First-principles data

Formula & Symmetry & Case & Functional & Result \\
\hline
FeB-type HfSi & Pnma & +2.4% biaxial strain in the (100) plane, other dimensions held & DFT-PBEsol & mean NN distance 2.621 Å; shortest center-to-vertex distance in the Si coordination polyhedron 2.513 Å; longest Si–X distance (X = first-shell neighbor) 2.900 Å \\
LaPtBi & F-43m & on the lattice of LuPtBi & DFT (LDA) & mean NN distance 2.821 Å; average distance from the La site to its 4 nearest neighbors 2.821 Å \\